Simulation summary

tetragonal Be2Co2Ce (I4/mmm, No. 139) was studied in GGA-PBE, where its atomic volume equals 13.2 Å3/atom.
Within r²SCAN, Heusler GaFeNi2 is found to have an atomic volume of 11.6 Å3/atom.
Within HSE06, PtSeS (Pnma) is found to have a calculated smallest valence-to-conduction band separation at the same k-point of 1.22 eV.
Within r²SCAN+rVV10, orthorhombic VLiK2S4 (Fddd, No. 70) is found to have a density ρ of 2.19 g/cc, an energy relative to competing phases of -13 meV atom⁻¹ and a cohesive energy of 3.95 eV/atom.
Within r²SCAN, tetragonal Al8Mn4Ca (I4/mmm, No. 139) is found to have a magnetization M of 0.00 μ_B/atom.
RbKMgF4 (P-6) was studied in PBE0, where its calculated smallest valence-to-conduction band separation at the same k-point equals 8.97 eV, its density ρ equals 3.12 g/cc and its energy relative to competing phases equals 81 meV atom⁻¹.
Within r²SCAN+U+rVV10, V3SeCl7 (P3m1) is found to have an atomic volume of 22.7 Å3/atom.
orthorhombic Rh5Ru3 (Cmmm, No. 65) was studied in GGA-PBE, where its density ρ equals 12.18 g/cc, its cohesive energy equals 6.08 eV/atom and its density of states at the Fermi level equals 1.23 per eV per atom.
Within HSE06, trigonal NaKSO4 (P3m1, No. 156) is found to have a calculated smallest valence-to-conduction band separation at the same k-point of 7.17 eV.
monoclinic Mn2CoF6 (P2/m, No. 10) was studied in r²SCAN+U, where its max. atomic moment equals 4.27 μ_B, its J_s equals 0.72 T and its ferromagnetic stabilization energy relative to the lowest competing magnetic order equals -19 meV per magnetic atom.
Within GGA-PBE, tetragonal Co6Fe4ZrLi (P4/mmm, No. 123) is found to have an atomic volume of 12.3 Å3/atom.
trigonal HfMoO7Te (P3, No. 143) was studied in r²SCAN+D4, where its ΔE_f equals -2.30 eV/atom.